First-principles data

Calculations on Sb migration by the interstitial mechanism in zinc-blende GaP (F-43m) (path: the lowest for long-range travel, charge -1) with r2SCAN (remark: a rival form or path lies close; not checked against measurements) yield a lowest eigenvalue of the saddle-point elastic dipole tensor relative to the orientation-averaged ground state (positive for lattice expansion) of -12.4 eV, a second-largest eigenvalue of the migration dipole tensor P_sad − ⟨Pgs⟩, ground state averaged over its orientations, positive sign for dilation of 3.4 eV and a largest principal value of the saddle-point elastic dipole tensor relative to the orientationally averaged ground-state dipole tensor (positive for lattice expansion) of 5.1 eV.

With r2SCAN on r2SCAN+rVV10 geometries, we obtain for a W atom (in F5W; bonded to 5 F, and to O of the surface) of the adsorbed product of the step O-H* + WF6 → O-WF5* + HF on amorphous Al₂O₃ bearing 7.2 OH groups per square nanometer (adsorbed at a surface density of 0.90 × 10¹⁴ per cm²) (remark: one small patch, and a learned potential made the glass; the surface is metastable, as it has a lower form; the product may have lower forms) a Q_Bader of W (ground state) of 3.32 e.

Calculations on a Zn atom (bonded to 4 O at 1.86 to 2.21 Å; 2.7 Å from the defect's centre; 1.2 Å into the amorphous InGaZnO4 from the interface) at an O vacancy with added N (charge +5; 2.8 Å into the amorphous InGaZnO4 from the interface) in a stack of amorphous InGaZnO₄ capped with amorphous SiO₂ (model no. 2) with r2SCAN ΔSCF on HSE06 geometries (remark: atoms' shifts narrowly missed their lab check; one small model of the interface; includes a wider rearrangement of the stack; an unsure alignment; atoms move off their sites; the defect has rebonded away from its first site) yield a Zn 2p binding energy shift relative to the average inside the defect-free amorphous InGaZnO₄ of 1.77 eV.

Calculations on the bond-breaking step HCOOH* → COOH* + hydrogen adatom on rhodium (111) with a preadsorbed PF₃ density of 3.0 nm⁻² (surface cell area 1.01 nm²) with RPBE//rev-vdW-DF2 (remark: any barrier to entering the layer is left out) yield an apparent activation energy relative to the gas-phase reactant of 0.55 eV.

With rev-vdW-DF2, we obtain for the reaction SiH3N(CH3)2* → SiH2N(CH3)2* + H* on Ni-terminated δ-Ni2Si(100) (axes b < a < c) precovered with 2.9 CH2CHCH2 per nm² (1.05 nm² cell) (remark: this method missed its lab check on clean surfaces' barriers; the layer rearranges into a higher form than its reference, and a lower one may exist; the top lies below the separated reactants or products) an apparent activation energy relative to the gas-phase reactant of -1.42 eV and a transition-state energy relative to that on the clean surface, both referenced to the gas phase of 0.68 eV.

Calculations on a surface O atom (bonded to Si, and to Ru of the adsorbate; accepting an H bond from O; 0.5 Å below the adsorbate-free surface's top heavy atom) beside the adsorbed product of the step O-Ru(EtCp)* + O3 → O-Ru(EtCpO3)* (earlier: Ru(EtCp)(dmpd) binds at O-H and loses dmpd as Hdmpd; dmpd = 2,4-dimethylpentadienyl) on α-cristobalite SiO₂(101) with 4.9 Q³ silanols/nm² (adsorbed at a surface density of 0.61 × 10¹⁴ per cm²) with PBEsol ΔSCF on r2SCAN+rVV10 geometries (remark: its lab check passed, but had no case like this; the product may have lower forms) yield a BE(O 1s) relative to E_vac of the surface prior to adsorption (single-line experimental calibration) of 536.27 eV and an O 1s relative binding energy (substrate line set to zero) of -1.67 eV.

Calculations on 6-layer MoS₂ stacked AbA BcB CaC BcB CaC BcB from bottom to top (sites labeled bottom to top, uppercase for anions and lowercase for cations) with HSE06 on r2SCAN+rVV10 geometries (remark: not checked against measurements) yield a mean on-site electrostatic potential of layer 2 with respect to that of layer 1 (layers labeled from the bottom) of -42.8 mV, a mean on-site electrostatic potential of layer 3 with respect to that of layer 2 (layers labeled from the bottom) of -50.0 mV, a mean on-site electrostatic potential of layer 4 with respect to that of layer 3 (layers labeled from the bottom) of 49.9 mV, a mean on-site electrostatic potential of layer 5 with respect to that of layer 4 (layers labeled from the bottom) of -49.9 mV and a mean on-site electrostatic potential of layer 6 with respect to that of layer 5 (layers labeled from the bottom) of 41.8 mV.

Calculations on antipolar Pbca-Hf₀.₅Zr₀.₅O₂ with 6.25% of the host cations replaced by europium and 1.56% of the oxygen sites left vacant to compensate (zero pressure, one Hf₁₅Zr₁₅Eu₂O₆₃ SQS) with LDA (remark: not checked against measurements) yield a short lattice constant of the pseudocubic cell of 4.989 angstrom, a middle pseudocubic lattice parameter of 5.048 angstrom and a maximum pseudocubic lattice parameter of 5.211 angstrom.

Calculations on a nearest-neighbor Ti_{Hf}–P_{Si} pair in tetragonal HfSiO₄ (#141) (charge 0, spin 1/2, about C2v symmetry, nucleus: Ti with 8 O at 2.08 to 2.63 Å, part of the defect and with the most spin) with HSE06 yield a net spin within the atom's Voronoi cell of 0.924 electrons, a spin-up minus spin-down s occupation in the atom's PAW sphere of 0.005 electrons, an integrated p spin density inside the atomic PAW sphere of 0.006 electrons and a d-projected spin magnetization within the atom's PAW sphere of 0.898 electrons.

With transition-state theory on rev-vdW-DF2//r2SCAN+rVV10, we obtain for the etch step (*Ge)3Ge(OH) + H2O(g) → (*Ge)2Ge(OH)2 + *GeH (H2O breaking the Ge-Ge back bond) on H-Ge(111) surface with each top Ge atom singly terminated (1.25 nm² surface cell) (remark: r2SCAN+rVV10 missed its lab check on barriers) a log10 of the reaction rate per free site in s⁻¹ from the gas phase at 1 Torr and 25 °C of -25.3, a log10 of the reaction rate per free site in s⁻¹ from the gas phase at 1 Torr and 250 °C of -13.6, a log10 of the reaction rate per free site in s⁻¹ from the gas phase at 1 Torr and 600 °C of -7.2, a log base 10 of the per-second reaction rate constant of the adsorbed species at 25 °C of -20.5, a log base 10 of the per-second reaction rate constant of the adsorbed species at 250 °C of -6.6 and a log base 10 of the per-second reaction rate constant of the adsorbed species at 600 °C of 0.9.

Calculations on NH₃* dissociation into NH₂* + H* on the Ir(211) surface at an acac coverage of 1.6 nm⁻² (1.82 nm² cell, acac: acetylacetonate) with r2SCAN+rVV10//rev-vdW-DF2 (remark: the same calculation in rev-vdW-DF2 missed its lab check on clean surfaces' barriers; the layer has a lower arrangement that the search missed; counts from the reactant's rearranged layer; the search may have missed a lower arrangement of the layer; any barrier to entering the layer is left out) yield an apparent activation energy relative to the gas-phase reactant of -0.47 eV.

Calculations on the band of the bend of NH bonded to three Al (the highest in wavenumber of 4 such; one mode per cell) at the reacting site before the step N-H* + N-Hf(NH2)3* → (N)2Hf(NH2)2* + NH3 (earlier: HfCl4 binds at N-H and loses Cl as HCl, then NH3 replaces the grafted group's Cl with NH2, releasing HCl (three times)) on AlN(101̄0) with all Al on-top sites singly occupied by NH₂ and all N on-top sites by H (cell area 0.9 nm²) with r2SCAN+rVV10 (remark: not checked against measurements) yield an IR band intensity per simulation cell (electric field along the surface normal) of 0.0 km/mol.

Calculations on the reaction CCl4(g) → CCl3* + Cl* (dissociative adsorption; CCl3 goes to the As atom and Cl to the Ga atom) at two top atoms that face each other across a trough (bare Ga and bare As) on clean (110) face of GaAs (1.35 nm² surface cell) with r2SCAN+rVV10 (remark: its electronic state is in doubt) yield a ΔZPE‡ (transition state minus adsorbed state) of -0.02 eV and a ZPE correction to the transition state energy, referenced to the separated reactants of -0.01 eV.

Calculations on a nearest-neighbor Ti_{Mg}–N_{O} pair in cubic MgO (#225) (lowest-energy configuration for each charge state) with HSE06 (remark: the supercell may bias an open shell's anisotropy; not checked against measurements) yield a P_min (q = 0), lowest principal value of the elastic dipole tensor Pij (P > 0 for expansion) of 2.9 eV, an intermediate eigenvalue of the elastic dipole tensor in charge state 0 (positive for lattice expansion) of 4.7 eV and a P1 in the 0 charge state (elastic dipole principal values ordered P1 ≥ P2 ≥ P3, positive for dilatation of the crystal) of 4.7 eV.

With rev-vdW-DF2//r2SCAN+rVV10, we obtain for O2 adsorbed on bare monoclinic ZrO2(001) (coverage 0.93 per nm², intact) (remark: not checked against measurements; the surface is metastable, as it has a lower form) an adsorption energy, defined as E(adsorbate/surface) − E(surface) − E(free adsorbate) of -0.20 eV.

With HISS, we obtain for a Se_{O} center in c-In₂O₃ (N↑ − N↓ equivalent to 0 μB at q = +2 and 1 μB at q = +1) (remark: one charge is never the lowest (negative U); from an extrapolated curve; such values missed their lab check) a Franck–Condon relaxation energy in charge state +1 after a vertical transition from charge state +2 of 1.67 eV and a Huang–Rhys factor in charge state +1, starting from the geometry of charge state +2 of 66.

Calculations on the metal with the most spin at an O vacancy (charge +1) in amorphous In-Ga-Zn-O (In:Ga:Zn = 1:1:4) with r2SCAN (remark: not checked against measurements; a learned potential made the glass; the isotropic part lacks core polarization; such forms are almost never the stable ones; most sites may ionize in a larger cell) yield a mean isotropic ⁶⁷Zn HFC over 10 sites where that is Zn of 288 MHz, a lowest isotropic ⁶⁷Zn hyperfine coupling constant among 10 sites where that is Zn of 220 MHz, a ⁶⁷Zn A_iso, maximum over the 10 sites where that atom is Zn of 396 MHz and a site-to-site 1σ variation in the isotropic hyperfine coupling of ⁶⁷Zn over the 10 sites where that is Zn of 65 MHz.

Calculations on a polar-face SiO₂/4H-SiC structure with one Si atom near the interface replaced by C (0.9 Å into the amorphous SiO2 from interface 2, the C face, (000-1), of 4H-SiC against SiO2, at a site bonded to 1 C + 3 O) with HSE06 (remark: one site in one model; this method missed its lab check) yield an isotropic C1̄3 hyperfine coupling of the atom with the largest spin density, charge state -1 of 95.3 MHz.

With optB88-vdW//rev-vdW-DF2, we obtain for the reaction SiH2I2* → SiH2I* + I* on Si-terminated TaSi2(10-12) precovered with 6.5 I per nm² (1.53 nm² cell) (remark: the same calculation in rev-vdW-DF2 missed its lab check on clean surfaces' barriers; the surface itself rearranges; the layer rearranges into a higher form than its reference, and a lower one may exist; the barrier may be far too high, as the path may not begin at the reactant's lowest pose; the search may have missed a lower arrangement of the layer) a reverse activation barrier from the separately adsorbed products of 0.80 eV.

Calculations on orthorhombic Ta₃B₄ (#71) with TASK (remark: not checked against measurements) yield a Sharvin conductance per unit area through the (001) plane of 0.605 ×10¹⁵ S/m², a Sharvin conductance per unit area through the (100) plane of 0.798 ×10¹⁵ S/m², a Sharvin conductance per unit area through the (010) plane of 0.705 ×10¹⁵ S/m², a Sharvin conductance per unit area through the (110) plane of 0.716 ×10¹⁵ S/m², a Sharvin conductance per unit area through the (101) plane of 0.790 ×10¹⁵ S/m² and a Sharvin conductance per unit area through the (011) plane of 0.700 ×10¹⁵ S/m².

With RPBE ΔSCF on r2SCAN+rVV10 geometries, we obtain for a Ge atom (bonded to 2 Si of the surface) of reacted GeCl4 (split into Ge (on Si) and 4 × Cl (on Ti)) on bare C54-phase TiSi₂(001) (adsorbed at a surface density of 0.64 × 10¹⁴ per cm²) (remark: not checked against measurements; the thin slab distorts; the surface is metastable, as it has a lower form; a 3p hole stands in for the 3d one; other products may be lower) a work-function-corrected Ge 3d5/2 binding energy shift vs. Ge with 4 bonded Cl neighbours in GeCl₄ vapour (Φ of the adsorbate-free surface added) of -6.46 eV.

Calculations on a C atom (in C8H20N2OTa; bonded to 3 H and C; C-C 1.53 Å; one of 4 alike) of the adsorbed product of the step O-Ta(NtBu)(NEt2)2* + H2O → O-Ta(NtBu)(NEt2)(OH)* + HNEt2 (earlier: Ta(NtBu)(NEt2)3 binds at O-H and loses NEt2 as HNEt2) on amorphous Ta₂O₅ bearing 4.7 OH groups per square nanometer (adsorbed at a surface density of 0.79 × 10¹⁴ per cm²) with r2SCAN ΔSCF on r2SCAN+rVV10 geometries (remark: its lab check passed, but had no case like this; one small patch, and a learned potential made the glass; the surface is metastable, as it has a lower form; the product may have lower forms) yield a BE(C 1s) relative to E_vac of the surface prior to adsorption (single-line experimental calibration) of 288.90 eV.

Calculations on a Ga atom (neighbours O at 1.85, 1.87, 1.88 and 1.88 Å; nearest metal Ga at 2.81 Å; 3.2 Å from the defect) at an O vacancy holding one H (charge 0; as H on metal; the missing O was bonded to 3 Ga; nearest metals Ga at 1.9 Å, Ga at 2.2 Å, Ga at 2.3 Å, Ga at 3.0 Å and Ga at 3.5 Å) in amorphous Ga₂O₃ with LAK on r2SCAN geometries (remark: a learned potential made the glass; this form is never the stable one in HSE06) yield a s-like net spin within the atom's PAW radius of 0.001 electrons, a p component of the local spin magnetization in the PAW sphere of 0.004 electrons and a local d spin magnetization in the PAW sphere of 0.001 electrons.

Calculations on a Be_{Ba} center in rhombohedral TiBaO₃ (#160) with HSE06 (remark: the carriers may be the host's own; a charge may not be stable) yield a most positive stable charge of 2 e.

With ωB97M-V//ωB97X-D3(BJ), we obtain for gaseous MgH(NiPr2) (name: (diisopropylamido)hydridomagnesium) a N 2p contribution to the orbital from which the electron is removed in vertical ionisation of 77 %, a H 1s contribution to the orbital from which the electron is removed in vertical ionisation of 10 %, a C 2p contribution to the orbital from which the electron is removed in vertical ionisation of 8 % and a hole-orbital RMS radius (vertical ionisation) of 1.5 angstrom.

With HSE06 + Boltzmann transport with a constant relaxation time, we obtain for Li2Sn5 (P4/mbm) (r2SCAN structure) (remark: the same calculation in r2SCAN missed its lab check on Hall coefficients for a constant mean free path; a component's sign depends on the scattering that is assumed) an ordinary RH at 295 K (H ∥ a, low-field limit, negative if electron-like) of 0.274 ×10⁻¹⁰ m³/C, a low-field ordinary RH (295 K, H ∥ c) of 0.468 ×10⁻¹⁰ m³/C and an ordinary Hall coefficient R0 in the weak-field limit at 295 K, averaged over directions (negative for electron-like carriers) of 0.339 ×10⁻¹⁰ m³/C.

Calculations on F_C substitutional defect at a 90° Shockley partial with Si core in cubic SiC (#216) (Burgers vector 1/6⟨112⟩, line along ⟨110⟩, glide plane (111), core structure: glide set, with the double-period reconstruction, one defect per 12.3 Å of line) with HSE06 on r2SCAN geometries (remark: the same calculation in r2SCAN missed its lab check in Si) yield a binding energy to the dislocation (positive = attractive) for a mid-gap Fermi level, charge state +1 at the core and +2 in the bulk of 2.10 eV and a segregation energy to the dislocation for charge state +1, sign chosen so that positive means attraction of 2.23 eV.

With rev-vdW-DF2, we obtain for the surface reaction HCOOH(ads) → HCOO(ads) + H(ads) on Cp-covered Mo(110) (2.3 Cp nm⁻²) (surface cell area 1.75 nm²) (remark: this method missed its lab check on clean surfaces' barriers) an activation energy (Ea) relative to the adsorbed reactant state of 0.51 eV.

Calculations on ZnS in the cubic F-43m structure with 1.56% of the Zn atoms replaced by Ga (4.0×10²⁰ cm⁻³) (periodic neutral impurities, r2SCAN lattice of the undoped host, spin-orbit coupling neglected) with r2SCAN (remark: not checked against measurements) yield a dopant-induced VB edge shift (host-core reference) of -0.008 eV, a spectral weight retained by the valence band edge of 99 %, a percentage contribution of gallium to the valence band maximum (VBM) of 0.1 % and an Ev(minority spin) − Ev(majority spin) of 0.006 eV.

Calculations on I on S's site in galena (PbS) (Fm-3m) (with the pure elements as reservoirs) with HSE06 (remark: not checked against measurements) yield a formation energy (EF = Eg/2) of 0.56 eV, an energetically most favorable charge state, Fermi level halfway between VBM and CBM of 1 e and a charge-state +1 formation energy (EF at the VB maximum) of 0.16 eV.

Calculations on a heterostructure of monolayer PtSe₂ on polar monolayer CuGaP₂Se₆ ((√3×√3)R30° on (1×1) supercells, strain on the polar layer, polarization reversed from away from PtSe₂ to toward PtSe₂) with rev-vdW-DF2 with spin-orbit coupling (remark: not checked against measurements) yield a shift of the PtSe₂ conduction band minimum relative to that of the polar layer of -0.659 eV and a change in the site-averaged electrostatic potential difference (PtSe₂ minus polar layer) of 0.445 V.

Calculations on the dissociation of Ta(CH₃)₃Cl₂* into Ta(CH₃)₂Cl₂* and CH₃* on the Al-terminated Al₃Ta(110) slab precovered by CH₃CH(CH₂)CH₃ at 3.6 per nm² (surface cell area 1.4 nm²) with rev-vdW-DF2 (remark: this method missed its lab check on clean surfaces' barriers; it binds differently on the clean surface; DFT didn't follow the whole path; the clean surface's value is doubtful) yield a transition-state energy relative to that on the clean surface, both referenced to the gas phase of 0.97 eV.